LuThPd2 (space group Amm2, orthorhombic) by GGA-PBEsol => volume 22.0 Å³ per atom
CoBeB (space group Cmcm, orthorhombic) by r²SCAN => volume 7.7 Å³ per atom
SbSI (space group Pnma) by r²SCAN => density 4.47 g/cm³, energy above competing phases 20 meV/atom, cohesive energy 2.60 eV/atom; vs expt.: density = 5.33 g/cm³ (308 K, X-ray)
TmPtAl (space group Pnma) by GGA-PBE (remark: 4f moments left out) => magnetic moment 0.00 μB per atom